DFT results

formula & symmetry & system & method & calculated electronic band gap [eV] \\
\hline
Ti5W & P4/mmm, #123 & - & GGA-PBEsol & 0.00 \\
ZrNbAlGa3 & R3m, #160 & - & r²SCAN & 0.00 \\
Li2HgSiSe2Te2 & Fmm2 & +1.2% shear strain between [010] and [100] & DSH+SOC & 1.62 \\
Ge4SF6 & R3, #146 & at 3 GPa & HSE06+D3(BJ) & 3.81 \\